Zr3C (space group R-3m), partner: Cu(111) by a learned potential, on a structure that it relaxed and DFT didn't -> work of adhesion to Cu(111) from a machine-learning potential (structure relaxed with the potential, not with DFT) 3.83 J m⁻²